SnGe2C3 (Imm2) by HSE06@PBE => calculated electronic band gap 2.09 eV
AlHf (#123) by PBEsol => calculated electronic band gap 0.00 eV
Ge3C (P3m1), +2.4% biaxial strain in the (10-10) plane by GFN1-xTB (tight binding) => calculated electronic band gap 0.00 eV
CuNaSe (#129), -1.2% strain applied along the [110] axis by PBEsol => calculated electronic band gap 0.00 eV
ordered Zr₀.₅Ti₀.₅Si (#11) by PW91 => calculated electronic band gap 0.00 eV
La3LuO6 (R-3) by HSE06 => calculated electronic band gap 5.44 eV
BaZrSe3 (Pnma) by PBEsol => calculated electronic band gap 0.33 eV
SrPbRu2O6 (I-42m) by WC => calculated electronic band gap 0.00 eV
Sn₂GeMgO₄, 2D sheet, ε_xx = +1.6%, other strain components zero, x ∥ shortest lattice vector by HSE06@PBE => calculated electronic band gap 3.36 eV
ordered ZnS₀.₅Se₀.₅ (#31) by HSE06@PBE => calculated electronic band gap 2.44 eV
SbGaS₂Te (#44), pressure: 1 GPa by PBE0 => calculated electronic band gap 0.98 eV
BeZnO2 (P3m1), +1.5% biaxial strain in the (0001) plane, other dimensions held by r²SCAN => calculated electronic band gap 2.67 eV